Calculated properties

r²SCAN run on an O vacancy with added H near the interface of Al2O3 on As-terminated In0.5Ga0.5As(001), 1.8 Å into the amorphous Al2O3 from interface 1, the upper As-terminated (001) face of In0.5Ga0.5As against Al2O3 (remark: one site in one model; not checked against measurements) finished: ΔE_rxn for passivation at EF = (EC + EV)/2 of In0.5Ga0.5As (molecular H2 reservoir, negative = exothermic) = -0.45 eV
r²SCAN run on O vacancy with added 2 H near the interface of SiO2 on Si(001) (model 3), 5.6 angstroms inside the SiO2 (amorphous) from interface 1 (remark: one site in one model; includes a wider rearrangement of the stack; not checked against measurements) finished: passivation energy relative to H2 molecules (negative if exothermic) with the Fermi level at Si midgap = -1.23 eV